Computed values

tetragonal Al2SbAs (P-4m2, tetragonal), Rh_Al, ordered phase of the alloy; r2SCAN+rVV10; Q_Bader(Rh), q = +2: -0.23 e; Q_Bader(Rh), q = +1: -0.22 e; Q_Bader(Rh), q = 0: -0.24 e; Q_Bader(Rh), q = -1: -0.28 e
HfO2 (P42/nmc), Rh on Hf's site; r²SCAN; Q_Bader(Rh), q = +4: 2.06 e; Q_Bader(Rh), q = +3: 1.92 e; Q_Bader(Rh), q = +1: 1.88 e; Q_Bader(Rh), q = 0: 1.68 e; Q_Bader(Rh), q = -1: 1.40 e; Q_Bader(Rh), q = -2: 1.18 e
BN (F-43m), Rh on B's site; r²SCAN (remark: this charge state isn't settled); Q_Bader(Rh), q = 0: 0.92 e
triclinic Ge4Se3S (P-1, triclinic), Rh_Ge, chemically ordered alloy, 2i lattice site, coordination shell of 1 S and 2 Se with mean radius 2.53 Å; r2SCAN+rVV10; Q_Bader(Rh), q = +1: 0.26 e; Q_Bader(Rh), q = 0: 0.20 e; Q_Bader(Rh), q = -2: -0.08 e; Q_Bader(Rh), q = -3: -0.20 e